Simulation summary

Task: estimate the SevenNet-0+D3(BJ) (machine-learned potential) result for a two-dimensional structure of 1T-hafnium diselenide in #164 (2L).
Answer: cleaving energy 0.47 J/m^2

Q: What does PBE0 give for Ca substituting for Y (CaY) in Y2CsCAs in #99 (12.5% Ca-doped, at a (001) biaxial strain of +1% (ordered structure's axes))?
A: The calculated largest gap near EF is 1.192 eV and the calculated gap between the highest occupied and lowest unoccupied levels is 0.000 eV.

Q: What does DFT (PBEsol) give for Zn4Se3Te in #156?
A: The elastic stiffness coefficient c13 is 34.61 GPa, the elastic stiffness coefficient c33 is 116.5 GPa, the elastic stiffness coefficient c44 is 21.57 GPa and the Hill-averaged Poisson ratio is 0.308.

Q: What does HSE06+D3(BJ) give for N substituting for C (NC) (site 8 of 8) in SiC4 in #160 (1/32 substitution)?
A: The calculated largest gap near EF is 0.522 eV and the calculated gap between the highest occupied and lowest unoccupied levels is 0.000 eV.

Q: What does DFT (PBE) give for Sc3P2 in #83?
A: The a-axis lattice constant is 10.11 Å and the length of lattice vector c is 3.762 Å.

Q: What does DFT-LDA give for a (110) slab of B2 ZnCu (8.4 Å thick) (remark: doubtful: it includes the strain energy of another functional's geometry)?
A: The γ_surf is 1.99 J/m^2.

Q: What does optB88-vdW give for a neutral Se vacancy (VSe) (site 1 of 4) in Mo3TaS4Se4 in #156 (36-atom supercell)?
A: The density of electronic states g(E) within roughly 0.4 eV on either side of the Fermi level is 0.243 states/eV per atom.

Task: estimate the DFT (PBEsol) result for a (100) slab of ZnCd2S2Se in #119 (4.1 Å thick).
Answer: calculated electronic band gap 1.96 eV

Task: estimate the DFT (PBEsol) result for magnesium metavanadate (MgV2O6) in #38.
Answer: calculated largest gap near EF 1.928 eV and calculated gap between the highest occupied and lowest unoccupied levels 1.928 eV

Q: What does DFT (PBEsol) give for CuCo in #187?
A: The density of electronic states g(E) within roughly 0.2 eV on either side of the Fermi level is 1.035 states/eV per atom, the Fermi velocity averaged over the Fermi surface is 3.193 10⁵ m/s, the spin polarization near EF is -68.22 %, the largest single-site spin moment (m_max) is 1.709 Bohr magnetons, the G_VRH is 74.59 GPa and the Hill Young's modulus EH is 199.4 GPa.

Task: estimate the rev-vdW-DF2 result for a neutral Se vacancy (VSe) (site 2 of 3) in MoNbSe3Te in #156 (relative to the pure elements, supercell of 24 atoms).
Answer: defect formation enthalpy ΔHf 2.54 eV

Q: What does DFT (r2SCAN) give for a neutral Cd vacancy (VCd) (next to 4 Cd and 8 Os) in Cd3Os4Si3 in #12 (30-atom supercell)?
A: The mean outward displacement of first-shell atoms from the defect site is -0.165 Å and the maximum atomic displacement in the host lattice is 1.110 Å.

Q: What does DFT (PBE) give for a (100) slab of GaCuBaP2 in #119 (7.9 Å thick)?
A: The ionization potential is 3.64 eV.

Q: What does DFT (PBEsol) give for wolframite-type scandium niobate?
A: The ΔHf is -3.20 eV/atom.

Task: estimate the DFT (PBEsol) result for a (100) slab of TlNiFeS2 in #119 (5.5 Å thick) (remark: not the ground state).
Answer: density of electronic states g(E) within roughly 0.2 eV on either side of the Fermi level 0.505 states/eV per atom, spin polarization near EF -28.50 % and largest single-site spin moment (m_max) 0.406 Bohr magnetons

Q: What does DFT (PBE) give for a (10-10) slab of wurtzite indium nitride in #186 (9.3 Å thick)?
A: The ionization potential is 5.14 eV.